non-crystalline Zn₂SiO₄, reaction Si-O + HCl → Si-Cl + H-O of one molecule with one Si-O bond, for one 1.61 Å Si–O bond chosen for a low-energy transition state, attacked Si bonded to 4 O, leaving O bonded to 1 Si and 2 Zn at 100° and 163° to that bond by r2SCAN+rVV10 (remark: this method missed its lab check on reaction energies; a learned potential made the glass; other bonds change too; the search is unsure in glasses with a metal; the molecule splits at another bond first) → reaction energy relative to the gas-phase molecule and the pristine glass (negative = exothermic) 0.66 eV
CH₂C* dissociation to CHC* + H* on the (110) face of Al-terminated D0₂₃ (ZrAl3-type) ZrAl₃ by optB88-vdW//rev-vdW-DF2 (remark: not checked against measurements) → ΔrE for separately adsorbed species 0.56 eV
dissociation step *AlH(CH₃)₂F → *AlH(CH₃)F + *CH₃ on the (110) facet of RuAl terminated by both Al and Ru by r2SCAN+rVV10//rev-vdW-DF2 (remark: this method puts whole depositions too far uphill; the slab's lower magnetic state isn't used) → ΔrE for separately adsorbed species -0.93 eV
the reaction CH2NH* → CHNH* + H* on Al/Cu-terminated θ-CuAl2(101) by optB88-vdW//rev-vdW-DF2 (remark: not checked against measurements) → ΔrE for separately adsorbed species 0.45 eV
the reaction H2* → 2 H* on Al/Rh-terminated RhAl(110) precovered with 15.8 Al per nm², 1.01 nm² cell by RPBE//rev-vdW-DF2 (remark: not checked against measurements; the surface itself rearranges) → ΔrE for separately adsorbed species -0.17 eV
amorphous Si4O5N2, reaction Si-N + HCl → Si-Cl + H-N of one molecule with one Si-N bond, at one 1.73 Å bond picked as typical, with the attacked Si bonded to 2 O and 2 N, and the leaving N to 3 Si at angles of 123° and 125° to the bond by r2SCAN+rVV10 (remark: this method missed its lab check on reaction energies; a learned potential made the glass; the attacked bond doesn't fully break) → reaction energy relative to the gas-phase molecule and the pristine glass (negative = exothermic) 0.30 eV
surface reaction CH₃OH_ads → CH₃_ads + OH_ads on Rh(111) with an O precoverage of 11.9 × 10¹⁴ atoms/cm², slab area 1.01 × 10⁻¹⁴ cm² per cell by optB88-vdW//rev-vdW-DF2 (remark: not checked against measurements) → ΔrE for separately adsorbed species 1.03 eV
Ge(111), with one H on each top Ge atom, etch step (*Ge)GeH3 + H(g) → *Ge• + GeH4(g) (H• breaking the last Ge-Ge back bond), 1.25 nm² cell by HSE06-D3(BJ)//r2SCAN+rVV10 with a CCSD(T) cluster correction (remark: not checked against measurements) → overall reaction energy, separated reactants to separated products -0.91 eV, reaction energy from the separated reactants to the adsorbed products, before desorption -1.14 eV, energy of the desorbed gaseous product relative to its adsorbed state 0.23 eV
the reaction Al(N(CH3)2)2(acac)* → Al(N(CH3)2)(acac)* + N(CH3)2* on Al-terminated NiAl(100), acac: acetylacetonate by optB88-vdW//rev-vdW-DF2 (remark: this method puts whole depositions too far uphill) → ΔrE for separately adsorbed species -0.33 eV
the reaction CHCHC* → CHC* + CH* on Si-terminated Mo5Si3(110) by RPBE//rev-vdW-DF2 (remark: not checked against measurements) → ΔrE for separately adsorbed species 0.13 eV
W(110) surface step W(C₆H₆)* + O* → W* + cyclo[CH(O)CHCHCHCHCH]* by rev-vdW-DF2 (remark: this method puts whole depositions too far uphill; an adsorbate's ring lies on the surface, and has nearly left its metal) → ΔrE for separately adsorbed species 1.80 eV
Si(111) with a full layer of F, one on each top Si atom, etch step (*Si)2SiF2 + Br(g) → (*Si)SiBrF2 + *Si• (Br• breaking the Si-Si back bond; once the site has reacted with 1 F2), periodic surface cell, 1.15 nm² in area by rev-vdW-DF2//r2SCAN+rVV10 (remark: not checked against measurements; an adsorbed atom starts beneath the surface; the path was followed in a higher electronic state; without the halogen atom's spin-orbit coupling) → product energy with respect to the separated reactants -1.64 eV